First-principles data

With r2SCAN+rVV10, we obtain for FeLuRbS3 (space group P21/m) a hole mass (at 18° from the normal to the ab plane) of 6.7 m_e, a hole mass (along b) of 8.5 m_e and a hole mass (at 18° from a) of 32 m_e.
Calculations on NbP2O7 (space group Pca21) with r2SCAN meta-GGA yield a hole mass (along a) of 5.6 m_e, a hole mass (along c) of 6.4 m_e and a hole mass (along b) of 14 m_e.
With r2SCAN meta-GGA, we obtain for BiO8P2Y (space group I-4m2) a hole mass (in the ab plane) of 0.66 m_e and a hole mass (along c) of 11 m_e.
With r2SCAN meta-GGA, we obtain for CsO8PmS2 (space group P-3) a hole mass (in the ab plane) of 7.2 m_e and a hole mass (along c) of 13 m_e.
Calculations on Cl6Na2RbV (space group R3) with r2SCAN+U+rVV10 yield a hole mass (in the ab plane) of 9.4 m_e and a hole mass (along c) of 41 m_e.
With r2SCAN+rVV10, we obtain for AsCl13PTa (space group Cmc21) a hole mass (along b) of 4.0 m_e, a hole mass (along a) of 7.2 m_e and a hole mass (along c) of 13 m_e.
With r2SCAN+rVV10, we obtain for Br3FrZn (space group C2/m) a hole mass (at 6° from [10−1]) of 0.82 m_e, a hole mass (along b) of 2.4 m_e and a hole mass (at 31° from [101]) of 7.0 m_e.
Calculations on NaAgSe (space group P4/nmm) with r2SCAN meta-GGA yield a hole mass (in the ab plane) of 0.52 m_e and a hole mass (along c) of 1.6 m_e.
Calculations on Rb2Sc2As2O (space group I4/mmm) with r2SCAN+rVV10 yield a hole mass (in the ab plane) of 1.0 m_e and a hole mass (along c) of 2.8 m_e.
Calculations on Np2Se6Tl3Y (space group C2/m) with r2SCAN+rVV10 yield a hole mass (along b) of 0.66 m_e, a hole mass (along a) of 0.68 m_e and a hole mass (normal to the ab plane) of 14 m_e.
Calculations on BaC2MnO6 (space group R-3) with r2SCAN+U yield a hole mass (in the ab plane) of 2.0 m_e and a hole mass (along c) of 9.6 m_e.
Calculations on CsHO4RaSi (space group P21) with r2SCAN meta-GGA yield a hole mass (at 19° from c) of 2.8 m_e, a hole mass (at 19° from the normal to the bc plane) of 6.0 m_e and a hole mass (along b) of 12 m_e.
Calculations on AcCrO6U (space group P-31c) with r2SCAN+U yield a hole mass (in the ab plane) of 3.3 m_e.
Calculations on C3H5ClN2O (space group P21/c) with r2SCAN+rVV10 yield a hole mass (at 5° from a) of 2.2 m_e, a hole mass (at 5° from the normal to the ab plane) of 6.3 m_e and a hole mass (along b) of 42 m_e.
Calculations on Ca3PZn (space group Pnma) with r2SCAN+rVV10 yield a hole mass (along a) of 1.7 m_e, a hole mass (along b) of 2.1 m_e and a hole mass (along c) of 2.3 m_e.
Calculations on CuO8P3 (space group C2/m) with r2SCAN meta-GGA yield a hole mass (along b) of 8.2 m_e and a hole mass (at 11° from [101]) of 28 m_e.
Calculations on AsBr6Cu2Tl (space group R-3) with r2SCAN+rVV10 yield a hole mass (in the ab plane) of 3.4 m_e and a hole mass (along c) of 11 m_e.
With r2SCAN meta-GGA, we obtain for BiInO3 (space group Pcca) a hole mass (along a) of 1.4 m_e, a hole mass (along b) of 2.2 m_e and a hole mass (along c) of 5.5 m_e.
With r2SCAN meta-GGA, we obtain for ErHoN4Y2 (space group P2/m) a hole mass (along b) of 0.50 m_e and a hole mass (across that direction) of 0.52 m_e.
With r2SCAN meta-GGA, we obtain for Rb2PuSi3O9 (space group P63/m) a hole mass (along c) of 3.1 m_e.
Calculations on B12H12Mn (space group C2/m) with r2SCAN+rVV10 yield a hole mass (along b) of 3.9 m_e and a hole mass (along a) of 12 m_e.
Calculations on MoN2Na4O2 (space group P-1) with r2SCAN meta-GGA yield a hole mass (at 3° from [1−10]) of 2.6 m_e and a hole mass (at 10° from [110]) of 16 m_e.
Calculations on C20H32MnN6O12 (space group P-1) with r2SCAN+rVV10 yield a hole mass (along [1−10]) of 9.0 m_e.
Calculations on Sr2GdWO6 (space group C2/m) with r2SCAN+U yield a hole mass (at 3° from c) of 3.1 m_e, a hole mass (along b) of 3.2 m_e and a hole mass (at 3° from the normal to the bc plane) of 30 m_e.
Calculations on HoRb4Se8Tm3 (space group R-3m) with r2SCAN+rVV10 yield a hole mass (in the ab plane) of 0.49 m_e and a hole mass (along c) of 3.6 m_e.
With r2SCAN meta-GGA, we obtain for beta-MoO4Zn a hole mass (at 19° from c) of 1.7 m_e, a hole mass (at 19° from the normal to the bc plane) of 2.6 m_e and a hole mass (along b) of 4.1 m_e.
With r2SCAN meta-GGA, we obtain for B2K2O6Pb (space group R-3m) a hole mass (in the ab plane) of 1.1 m_e and a hole mass (along c) of 28 m_e.
With r2SCAN+rVV10, we obtain for C12H20MnN6O8S2 (space group C2/m) a hole mass (along a) of 5.4 m_e and a hole mass (along b) of 29 m_e.
With r2SCAN+rVV10, we obtain for Ce2Se5U (space group Pnma) a hole mass (along b) of 1.6 m_e, a hole mass (along a) of 17 m_e and a hole mass (along c) of 17 m_e.
Calculations on CoO7P2Ra (space group P-1) with r2SCAN+U yield a hole mass (at 6° from c) of 43 m_e.
Calculations on ClO4PU (space group Cmcm) with r2SCAN+U yield a hole mass (along a) of 5.2 m_e, a hole mass (along c) of 7.8 m_e and a hole mass (along b) of 11 m_e.
With r2SCAN meta-GGA, we obtain for K3(B12H12)I (space group R-3m) a hole mass (in the ab plane) of 2.8 m_e and a hole mass (along c) of 2.7 m_e.